Simulation summary

With HISS+SOC, we obtain for In3BN2P2 (P-4m2) (-1.5% biaxial strain in the (001) plane) an E(ε) − E(0) of 4.421 meV/atom and an average in-plane normal stress (+ tensile, − compressive) of -2.949 GPa.
Calculations on vanadium(IV) oxide(R) with HSE06 yield a lowest q = 0 optical phonon frequency ν_opt (minus sign if imaginary) of -159.6 cm-1.
Calculations on tetragonal NiCu₂Al (No. 123) with HSE06 yield a D(E) averaged from about 0.2 eV below to about 0.2 eV above EF of 0.297 states/eV per atom and a mean Fermi velocity ⟨vF⟩ of 8.865 10⁵ m/s.
With GGA-PBEsol, we obtain for BaTiP2O8 (P-3m1) a low-frequency dielectric constant of 17.0.
With HSEsol, we obtain for monoclinic CaMg₃Se₄ (No. 8) (at 1 GPa) a computed direct gap Eg,dir of 2.661 eV.
With r²SCAN, we obtain for orthorhombic InGa₄P₅ (No. 44) an E_f of -0.48 eV atom⁻¹.
Calculations on triclinic BaAu₂SiTe₃Se (No. 1) (+0.8% uniaxial strain along [100]) with r²SCAN (remark: without LO-TO splitting) yield a top zone-centre optical mode of 383 cm-1.
Calculations on tetragonal SrMgPtGe₂ (No. 119) (+1.5% biaxial strain in the (001) plane) with r2SCAN+D3(BJ)-ATM yield a volume per atom of 20.6 Å3/atom.
Calculations on GaAlSe3 (Cc) with r²SCAN yield a directional harmonic mean hole mass ⟨1/mh*⟩⁻¹ of 1.065 m₀ and an ω_max(Γ) of the simulation cell of 411.0 cm-1.
Calculations on CoNiAl2 (Cm) (on the lattice of PtNiAl2) with TPSS yield a D(E) averaged from about 0.2 eV below to about 0.2 eV above EF of 0.743 states/eV per atom, a mean Fermi velocity ⟨vF⟩ of 2.774 10⁵ m/s, a spin polarisation in the vicinity of the Fermi level of -37.86 % and a largest local magnetic moment (spin contribution) of 0.693 μ_B.
Calculations on Nb2CdC (P63/mmc) with GGA-PBEsol yield a ρ(300 K) of 43.5 μΩ·cm.
With rVV10, we obtain for trigonal HfSn₄S₆Se₄ (No. 156) (-1.5% biaxial strain in the (0001) plane) a lowest q = 0 optical phonon frequency ν_opt (minus sign if imaginary) of 13.14 cm-1.